First-principles data

Within r²SCAN, ScCu6Ga6 (space group Immm) is found to have a field gradient Vzz (Sc) of -0.86 ×10²¹ V/m², a field gradient's asymmetry (Sc) of 0.07, a quadrupole coupling size (Sc) of 4.59 MHz and a highest NQR line (Sc) of 0.982 MHz.